Simulation summary

Calculations on Cd4BeMgSe2Te4 (#5) (uniaxial [010] strain of -1%) with r2SCAN yield a longest Cd–neighbour distance in the first coordination sphere of 2.822 angstrom and an average Poisson strain of 0.383 %.
With r2SCAN, we obtain for Ag3CdPt6 (#6) (+2.25% (010) biaxial strain) a longest Cd–neighbour distance in the first coordination sphere of 2.946 angstrom and an out-of-plane strain normal to (010) of -1.706 %.
Calculations on CdBeSe2 (#8) (at a pressure of 0.5 GPa) with r2SCAN yield a longest Cd–neighbour distance in the first coordination sphere of 2.635 angstrom and a change in cell volume of -0.780 %.
Calculations on CdSr2AsSb (#36) (+1% (010) biaxial strain) with HSE06 yield a longest Cd–neighbour distance in the first coordination sphere of 3.005 angstrom and an out-of-plane strain normal to (010) of -0.712 %.
With HSE06, we obtain for Cd5Se3Te2 (Imm2) (+0.8% biaxial strain in the (010) plane) a longest Cd–neighbour distance in the first coordination sphere of 2.844 angstrom and an out-of-plane strain normal to (010) of -0.714 %.